With r2SCAN+rVV10//rev-vdW-DF2, we obtain for ScBr$_{3}$* → ScBr$_{2}$* + Br* on Al-precovered Al/Sc-terminated Al$_{3}$Sc(111) (16.4 Al/nm²) (1.16 nm² cell) (remark: the same calculation in rev-vdW-DF2 missed its lab check on clean surfaces' barriers; the surface itself rearranges; the barrier may be too high, as the path starts above the reactants' lowest state) an energy barrier for the surface reaction from the adsorbed initial state of 0.83 eV.